DFT results

r²SCAN ΔSCF on r²SCAN+rVV10 geometries run on bare anatase TiO2(101), surface Ti atom (bonded to 5 O, and to N of the adsorbate; 0.7 Å below the adsorbate-free surface's top heavy atom; one of 2 alike) beside intact adsorbed SiMe2(NMe2)2, coverage 0.86 per nm² (remark: its lab check passed, but had no case like this; its calibration, in a metal, may not carry over; less sure, as electrons probably drifted into a level that the hole pulls down; less sure for a transition metal in a compound) finished: Ti 2p3/2 core ionization energy (relative to the vacuum level of the surface with no adsorbate, calibrated using one experimental peak) = 463.29 eV
PBEsol ΔSCF on r²SCAN+rVV10 geometries run on pristine C54 TiSi2(001), surface Ti atom (bonded to H and 8 Si, and to Si of the adsorbate; level with the adsorbate-free surface's top heavy atom; one of 2 alike) beside reacted SiH3Cl (split into SiH3 (on Si and Ti) and Cl (on Ti)), surface concentration Γ = 0.64 nm⁻² (remark: its lab check passed, but had no case like this; the thin slab distorts; the surface is metastable, as it has a lower form; its calibration, in a metal, may not carry over; other products may be lower) finished: EB(Ti 2p3/2) (EF = 0, calibrated to one experimental line) = 453.83 eV
RPBE ΔSCF on r²SCAN+rVV10 geometries run on bare TiN(100), surface Ti atom (bonded to 5 N, and to Ga of the adsorbate; level with the adsorbate-free surface's top heavy atom) beside the adsorbed product of the step GaMe3 → GaMe2* + Me*, coverage 0.86 per nm² (remark: its lab check passed, but had no case like this; the program warned about the relaxation's electronic state; its calibration, in a metal, may not carry over; the product may have lower forms) finished: EB(Ti 2p3/2) (EF = 0, calibrated to one experimental line) = 454.71 eV
r²SCAN ΔSCF on r²SCAN+rVV10 geometries run on bare Ti(0001), surface Ti atom (bonded to H and 9 Ti; level with the adsorbate-free surface's top heavy atom; one of 2 alike) beside reacted EtSH (split into C2H5S (on Ti) and H (on Ti)), coverage 0.84 per nm² (remark: its lab check passed, but had no case like this; other products may be lower) finished: EB(Ti 2p3/2) (EF = 0, calibrated to one experimental line) = 453.63 eV, XPS chemical shift of Ti 2p3/2 from the substrate component = -0.09 eV, Ti 2p3/2 initial-state shift vs. the substrate line = 0.03 eV, final-state contribution to the Ti 2p3/2 core-level shift relative to the substrate peak = -0.12 eV